Calculated properties

| formula | symmetry | theory | net magnetic moment μ [μB per atom] |
|---|---|---|---|
| Ni$_{4}$PdPt$_{3}$ | Pmm2 | HSE06 | 0.69 |